According to r2SCAN meta-GGA, rhombohedral CaIn2O6Zr (space group R3, #146) has a splitting of the top two valence bands of 0.00 eV. At the r2SCAN meta-GGA level, rhombohedral ordered Na0.375Li0.625Br (space group R-3m, #166) shows a splitting of the top two valence bands of 0.00 eV. According to r2SCAN meta-GGA, BaNd2Mo4O16 (space group C2/c) has a splitting of the top two valence bands of 0.00 eV. According to r²SCAN+rVV10, rhombohedral FI2La (space group R3m, #160) has a splitting of the top two valence bands of 0.00 eV. According to r²SCAN+rVV10, C12H32N2O20P4Sn6 (space group P-1) has a splitting of the top two valence bands of 0.16 eV. At the r2SCAN meta-GGA level, trigonal O6SbTiY (space group P-31c, #163) shows a splitting of the top two valence bands of 0.00 eV. According to r2SCAN meta-GGA, tetragonal Cu3O4V (space group I-42m, #121) has a splitting of the top two valence bands of 0.34 eV. According to r2SCAN meta-GGA, tetragonal GeK2O6U (space group P4_2/m, #84) has a splitting of the top two valence bands of 0.00 eV. At the r²SCAN+rVV10 level, monoclinic PdC10N2H10I2 (space group C2/m, #12) shows a splitting of the top two valence bands of 0.29 eV. At the r²SCAN+rVV10 level, monoclinic PbS4Sn3 (space group Pm, #6) shows a splitting of the top two valence bands of 0.66 eV. At the r2SCAN meta-GGA level, K2Cu2TiS4 (space group P42/mcm) shows a splitting of the top two valence bands of 0.00 eV. According to r2SCAN meta-GGA, orthorhombic O2Zr (space group Pbca, #61) has a splitting of the top two valence bands of 0.05 eV. At the r²SCAN+rVV10 level, cubic Ag3NbTe4 (space group P-43m, #215) shows a splitting of the top two valence bands of 0.00 eV. According to r2SCAN meta-GGA, monoclinic IrPTe (space group P2_1/c, #14) has a splitting of the top two valence bands of 0.50 eV. According to r2SCAN meta-GGA, monoclinic ordered RuSb0.5As1.5 (space group Pm, #6) has a splitting of the top two valence bands of 0.28 eV. According to r2SCAN meta-GGA, trigonal K2O8V2Zr (space group P-3, #147) has a splitting of the top two valence bands of 0.00 eV. At the r²SCAN+rVV10 level, orthorhombic Ag2GeS2Te (space group Imm2, #44) shows a splitting of the top two valence bands of 0.33 eV. At the r2SCAN meta-GGA level, monoclinic H3La2N (space group C2/m, #12) shows a splitting of the top two valence bands of 0.24 eV. At the r2SCAN meta-GGA level, Er3Cu3Sb4 (space group I-43d) shows a splitting of the top two valence bands of 0.00 eV. At the r2SCAN meta-GGA level, monoclinic Al2Cu2S3Se (space group C2, #5) shows a splitting of the top two valence bands of 0.11 eV. According to r²SCAN+rVV10, monoclinic C8H14O10 (space group P2_1/c, #14) has a splitting of the top two valence bands of 0.00 eV. According to r2SCAN meta-GGA, rhombohedral BaO3Sn (space group R-3, #148) has a splitting of the top two valence bands of 0.00 eV. According to r²SCAN+rVV10, trigonal AsBr6CdCs (space group P312, #149) has a splitting of the top two valence bands of 0.25 eV. At the r2SCAN meta-GGA level, K3Zn2F7 (space group I4/mmm) shows a splitting of the top two valence bands of 0.00 eV. At the r2SCAN meta-GGA level, monoclinic DyH2O4Tm (space group Pm, #6) shows a splitting of the top two valence bands of 0.38 eV. At the r2SCAN meta-GGA level, orthorhombic BrLaO2Sr (space group Cmcm, #63) shows a splitting of the top two valence bands of 0.00 eV. At the r²SCAN+rVV10 level, trigonal C6H18ClN3O7S (space group P31c, #159) shows a splitting of the top two valence bands of 0.00 eV. At the r2SCAN meta-GGA level, orthorhombic AsLiSr (space group Pnma, #62) shows a splitting of the top two valence bands of 0.03 eV. According to r²SCAN+rVV10, C5H5BBrF4N (space group C2/c) has a splitting of the top two valence bands of 0.13 eV. At the r²SCAN+rVV10 level, Tl2TiBr6 (space group Fm-3m) shows a splitting of the top two valence bands of 0.00 eV. At the r²SCAN+rVV10 level, monoclinic C15H17N3O4S (space group P2_1, #4) shows a splitting of the top two valence bands of 0.00 eV. At the r2SCAN meta-GGA level, hexagonal Na2S (space group P6_3/mmc, #194) shows a splitting of the top two valence bands of 0.67 eV.